Within r²SCAN+rVV10, HfW₂(100) [Fd3̄m]/AlGa₃N₄(010) [Cm] [wurtzite (11-20)] is found to have a minimum interfacial distance of 2.03 angstrom and an interface dipole potential step ΔV of -0.362 eV.

Within r²SCAN+rVV10, Zr₂InN(0001) [P6₃/mmc]/Li₃N(112̄0) [P6/mmm] is found to have a minimum interfacial distance of 2.15 angstrom and an interface dipole potential step ΔV of 3.67 eV.